Simulation summary

1. triclinic CH$_{7}$Ga$_{3}$O in P$\bar{1}$: r2SCAN+D3(BJ) lowest optical phonon at the zone centre (negative if imaginary) 33.30 cm⁻¹, mean electronic relative permittivity 3.116, long-wavelength refractive index (mean over directions) 1.765
2. tetragonal Al$_{4}$NiPtRu$_{2}$ in P4mm: GGA-PBEsol lowest optical phonon at the zone centre (negative if imaginary) 78.16 cm⁻¹
3. tetragonal Ga$_{2}$Ni$_{2}$Sr in I4/mmm: GGA-PBEsol volume 17.6 Å³ per atom
4. tetragonal PbSr$_{4}$O$_{5}$ in I4: GGA-PBEsol electron effective mass 0.73 electron masses
5. cubic PdTe in Fm$\bar{3}$m, +1.5% biaxial strain in the (001) plane, other dimensions held: r²SCAN (remark: without LO-TO splitting) highest zone-center phonon 138 cm⁻¹
6. tetragonal PbCo$_{4}$Sc$_{5}$ in P4/mmm: LDA (VWN) magnetic moment 0.00 μB per atom
7. monoclinic Cu2KRb3Sb2 in Pm, uniaxial strain ε = -2.4% along [100]: GGA-PBEsol (remark: doubtful) hole mass (harmonic mean over directions) 1.994 m_e
8. tetragonal SnFe$_{2}$Cu$_{6}$S$_{8}$ in P$\bar{4}$m2, -1.5% biaxial strain in the (001) plane: PET-OMat-S (machine-learned potential) (remark: not the ground state) energy relative to the unstrained cell 2.123 meV/atom, mean in-plane stress, positive in tension -1.302 GPa
9. As3N5 in C2/c, at 15 GPa: r²SCAN longest distance from As to its first shell of neighbours 1.909 Å, change in volume -22.85 %
10. Mg2NaAlSe4 (magnesium sodium aluminum selenide) in I-42m: r²SCAN formation energy -1.33 eV per atom
11. In3ScO6 in R-3: r²SCAN formation energy -2.33 eV per atom
12. monoclinic W$_{5}$Ti$_{2}$ in C2/m: GGA-PBEsol (remark: without LO-TO splitting) highest zone-center phonon 288 cm⁻¹
13. tetragonal AlPd$_{6}$Ta in P4/mmm, +2% uniaxial strain along [001]: r²SCAN mean transverse strain -0.650 %
14. orthorhombic SnTiAgS$_{4}$ in Imma, -1% uniaxial strain along [001]: r²SCAN longest distance from Ag to its first shell of neighbours 2.521 Å, mean transverse strain 0.411 %
15. Cr5Si in P-3m1: r²SCAN volume 11.2 Å³ per atom
16. trigonal AlSe$_{2}$ in P$\bar{3}$m1: r2SCAN+D3(BJ) density 4.965 g/cm³, mean distance to the nearest neighbour 2.541 Å, lattice constant a 3.732 Å, lattice constant c 5.128 Å, shortest distance from Al to another atom 2.541 Å